{"formula": "cubic MgPd2Sn", "sg": "Fm-3m", "xc": "r²SCAN", "second-order elastic constant C11 [GPa]": 153, "second-order elastic constant C12 [GPa]": 114, "second-order elastic constant C44 [GPa]": 67.9}
{"formula": "orthorhombic MgMnZrS4", "sg": "Imma", "xc": "r²SCAN", "second-order elastic constant C44 [GPa]": 33.0, "second-order elastic constant C55 [GPa]": 34.0, "second-order elastic constant C66 [GPa]": 13.2}
{"formula": "trigonal Ag25Bi3O18", "sg": "P-3", "xc": "r²SCAN", "second-order elastic constant C15 [GPa]": -0.5}
{"formula": "monoclinic PrTmS3", "sg": "P21/m", "xc": "r²SCAN", "second-order elastic constant C44 [GPa]": 49.5, "second-order elastic constant C55 [GPa]": 32.9, "second-order elastic constant C66 [GPa]": 39.2, "second-order elastic constant C15 [GPa]": -5.5, "second-order elastic constant C25 [GPa]": -4.4, "second-order elastic constant C35 [GPa]": -0.7}
{"formula": "orthorhombic Ba2Zn3Sn", "sg": "Fmmm", "xc": "r²SCAN", "second-order elastic constant C44 [GPa]": 19.0, "second-order elastic constant C55 [GPa]": 25.3, "second-order elastic constant C66 [GPa]": 20.5}
{"formula": "rhombohedral MnSc3Se6", "sg": "R3", "xc": "r²SCAN", "second-order elastic constant C15 [GPa]": 13.5}
{"formula": "triclinic In4Ga2Bi3", "sg": "P-1", "xc": "r2SCAN+rVV10", "second-order elastic constant C44 [GPa]": 14.3, "second-order elastic constant C55 [GPa]": 2.4, "second-order elastic constant C66 [GPa]": 7.8, "second-order elastic constant C14 [GPa]": 8.1, "second-order elastic constant C15 [GPa]": 0.6, "second-order elastic constant C16 [GPa]": -0.2}
{"formula": "CaMn3N3", "sg": "P21/m", "xc": "r²SCAN", "second-order elastic constant C44 [GPa]": 84.2, "second-order elastic constant C55 [GPa]": 82.9, "second-order elastic constant C66 [GPa]": 73.4, "second-order elastic constant C15 [GPa]": -18.6, "second-order elastic constant C25 [GPa]": 4.1, "second-order elastic constant C35 [GPa]": 12.2}
{"formula": "orthorhombic BaZnZr2N4", "sg": "Cmcm", "xc": "r²SCAN", "second-order elastic constant C44 [GPa]": 89.6, "second-order elastic constant C55 [GPa]": 101, "second-order elastic constant C66 [GPa]": 33.7}
{"formula": "monoclinic MnTiSe4", "sg": "C2/m", "xc": "r2SCAN+rVV10", "second-order elastic constant C11 [GPa]": 35.6, "second-order elastic constant C12 [GPa]": 26.6, "second-order elastic constant C13 [GPa]": 26.0, "second-order elastic constant C22 [GPa]": 110, "second-order elastic constant C23 [GPa]": 19.0, "second-order elastic constant C33 [GPa]": 87.7}
{"formula": "Mg2ZnS3", "sg": "Cc", "xc": "r²SCAN", "second-order elastic constant C11 [GPa]": 106, "second-order elastic constant C12 [GPa]": 49.0, "second-order elastic constant C13 [GPa]": 41.0, "second-order elastic constant C22 [GPa]": 106, "second-order elastic constant C23 [GPa]": 42.2, "second-order elastic constant C33 [GPa]": 112}
{"formula": "monoclinic Bi5O7(NO3)", "sg": "P21/c", "xc": "r²SCAN", "second-order elastic constant C46 [GPa]": -2.0}
{"formula": "monoclinic TaNiS3", "sg": "P21/m", "xc": "r2SCAN+rVV10", "second-order elastic constant C11 [GPa]": 145, "second-order elastic constant C12 [GPa]": 43.1, "second-order elastic constant C13 [GPa]": -1.2, "second-order elastic constant C22 [GPa]": 168, "second-order elastic constant C23 [GPa]": 14.4, "second-order elastic constant C33 [GPa]": 49.8}
{"formula": "monoclinic Ba3Rh2Au2", "sg": "C2/m", "xc": "r²SCAN", "second-order elastic constant C11 [GPa]": 64.1, "second-order elastic constant C12 [GPa]": 27.9, "second-order elastic constant C13 [GPa]": 27.2, "second-order elastic constant C22 [GPa]": 83.1, "second-order elastic constant C23 [GPa]": 33.0, "second-order elastic constant C33 [GPa]": 58.5}
{"formula": "orthorhombic AuSnSb2", "sg": "Cmmm", "xc": "r2SCAN+rVV10", "second-order elastic constant C11 [GPa]": 142, "second-order elastic constant C12 [GPa]": 31.0, "second-order elastic constant C13 [GPa]": 26.8, "second-order elastic constant C22 [GPa]": 105, "second-order elastic constant C23 [GPa]": 81.6, "second-order elastic constant C33 [GPa]": 119}
{"formula": "trigonal MgPtTeO6", "sg": "P-31c", "xc": "r²SCAN", "second-order elastic constant C11 [GPa]": 316, "second-order elastic constant C12 [GPa]": 120, "second-order elastic constant C13 [GPa]": 73.7, "second-order elastic constant C33 [GPa]": 147, "second-order elastic constant C44 [GPa]": 62.1, "second-order elastic constant C15 [GPa]": -15.9}